DFT results

We ran r2SCAN+rVV10 on YGa2(11-20) deposited on Pt3Te4(0001) and found that its interface separation energy is 1.35 J m⁻², its closest atomic contact across the interface is 2.65 Å and its contact potential difference is -0.413 eV. We ran r2SCAN+rVV10 on Rh(111)/Hf-terminated orthorhombic perovskite-type SrHfO3(010) (remark: this method failed a lab check: a work of adhesion's change between two substrates) and found that its work of interfacial separation per unit area is 1.66 J m⁻², its W_ad (capped at 2γ_metal) is 1.66 J m⁻² and its contact angle (CA) is 112 degrees.